{"compound": "Ca2Pd4AgSb3", "space_group": "P-4m2", "method": "MACE-MPA-0 (machine-learned potential)", "second-order elastic constant C44 [GPa]": 15.88, "Poisson's ratio (Voigt–Reuss–Hill average)": 0.411}